DFT results

Q: What does r²SCAN+rVV10 give for Ca2TeCl2 (#164)?
A: The phonon thermal conductivity κph in the direction where it is highest, from the Boltzmann equation with r2SCAN at 300 K is 2.25 W m-1 K-1.

Q: What does r2SCAN give for SrSi6N8 (#44)?
A: The phonon thermal conductivity κph in the direction where it is highest, from the Boltzmann equation with r2SCAN at 300 K is 17.22 W m-1 K-1.

Q: What does r2SCAN give for Fe2Al4O9 (#165) (temperature: 300) (remark: without scattering by spins)?
A: The phonon thermal conductivity κph in the direction where it is highest, from the Boltzmann equation with r2SCAN at 300 K is 14.88 W m-1 K-1, the direction-averaged phonon thermal conductivity of the isotopically pure crystal at 300 K from the Boltzmann transport equation with r2SCAN is 13.78 W m-1 K-1, the BTE-calculated LTC along the a axis at 300 K using r2SCAN is 13.11 W m-1 K-1, the lattice thermal conductivity along the b axis at 300 K (BTE, r2SCAN) is 13.11 W m-1 K-1 and the lattice thermal conductivity along the c axis at 300 K (BTE, r2SCAN) is 14.88 W m-1 K-1.

Task: estimate the r2SCAN result for Ca3SnTe4 (R-3m) (temperature: 300).
Answer: phonon thermal conductivity κph in the direction where it is highest, from the Boltzmann equation with r2SCAN at 300 K 2.13 W m-1 K-1, direction-averaged phonon thermal conductivity of the isotopically pure crystal at 300 K from the Boltzmann transport equation with r2SCAN 2.11 W m-1 K-1, r2SCAN BTE 4ph share of heat-carrying phonon scattering at T = 300 K 21.5 %, κ-weighted median phonon MFP (r2SCAN, BTE, 300 K) 15.0 nm, BTE-calculated LTC along the a axis at 300 K using r2SCAN 2.13 W m-1 K-1 and lattice thermal conductivity along the b axis at 300 K (BTE, r2SCAN) 2.13 W m-1 K-1

Task: estimate the r²SCAN+rVV10 result for Bi4Te3S3 (Cm) (temperature: 300).
Answer: phonon thermal conductivity κph in the direction where it is highest, from the Boltzmann equation with r2SCAN at 300 K 2.11 W m-1 K-1, direction-averaged phonon thermal conductivity of the isotopically pure crystal at 300 K from the Boltzmann transport equation with r2SCAN 1.45 W m-1 K-1, r2SCAN BTE 4ph share of heat-carrying phonon scattering at T = 300 K 9.0 %, κ-weighted median phonon MFP (r2SCAN, BTE, 300 K) 44.9 nm, BTE-calculated LTC along the a axis at 300 K using r2SCAN 0.43 W m-1 K-1 and lattice thermal conductivity along the b axis at 300 K (BTE, r2SCAN) 2.11 W m-1 K-1

Task: estimate the r2SCAN result for Ca2GeO4 (Pnma).
Answer: phonon thermal conductivity κph in the direction where it is highest, from the Boltzmann equation with r2SCAN at 300 K 8.06 W m-1 K-1

Q: What does r2SCAN give for forsterite (Mg2SiO4) (Pnma)?
A: The phonon thermal conductivity κph in the direction where it is highest, from the Boltzmann equation with r2SCAN at 300 K is 14.00 W m-1 K-1.

Q: What does r2SCAN give for ZnSiAsP (#24)?
A: The phonon thermal conductivity κph in the direction where it is highest, from the Boltzmann equation with r2SCAN at 300 K is 20.62 W m-1 K-1.

Task: estimate the r2SCAN result for ordered Mg0.75Zn0.25O (#221).
Answer: phonon thermal conductivity κph in the direction where it is highest, from the Boltzmann equation with r2SCAN at 300 K 23.12 W m-1 K-1

Q: What does r2SCAN give for magnesium orthogermanate (Mg2GeO4) (#227)?
A: The phonon thermal conductivity κph in the direction where it is highest, from the Boltzmann equation with r2SCAN at 300 K is 34.27 W m-1 K-1.

Task: estimate the r2SCAN result for Cu2CdSnTe2Se2 (#5) (temperature: 300) (remark: without scattering by electrons).
Answer: phonon thermal conductivity κph in the direction where it is highest, from the Boltzmann equation with r2SCAN at 300 K 4.32 W m-1 K-1, direction-averaged phonon thermal conductivity of the isotopically pure crystal at 300 K from the Boltzmann transport equation with r2SCAN 4.13 W m-1 K-1, BTE-calculated LTC along the a axis at 300 K using r2SCAN 3.85 W m-1 K-1, lattice thermal conductivity along the b axis at 300 K (BTE, r2SCAN) 4.25 W m-1 K-1 and lattice thermal conductivity along the c axis at 300 K (BTE, r2SCAN) 4.32 W m-1 K-1

Q: What does r2SCAN give for MgGa2GeN4 (I-42m)?
A: The phonon thermal conductivity κph in the direction where it is highest, from the Boltzmann equation with r2SCAN at 300 K is 89.51 W m-1 K-1.

Task: estimate the r2SCAN result for CaAg2SnS4 (P-42m).
Answer: phonon thermal conductivity κph in the direction where it is highest, from the Boltzmann equation with r2SCAN at 300 K 0.78 W m-1 K-1

Task: estimate the r2SCAN result for wurtzite-derived Zn3MoN4.
Answer: phonon thermal conductivity κph in the direction where it is highest, from the Boltzmann equation with r2SCAN at 300 K 35.16 W m-1 K-1 and r2SCAN isotope effect P = (κ_pure − κ_nat)/κ_nat on the lattice thermal conductivity at 300 K 7.4 %

Q: What does r²SCAN+rVV10 give for ordered InAs0.5P0.5 (#122)?
A: The phonon thermal conductivity κph in the direction where it is highest, from the Boltzmann equation with r2SCAN at 300 K is 35.56 W m-1 K-1.

Task: estimate the r²SCAN+rVV10 result for cubic zinc telluride.
Answer: phonon thermal conductivity κph in the direction where it is highest, from the Boltzmann equation with r2SCAN at 300 K 20.38 W m-1 K-1 and κL enhancement of the isotopically pure crystal over natural abundance at 300 K in r2SCAN with van der Waals interactions 4.5 %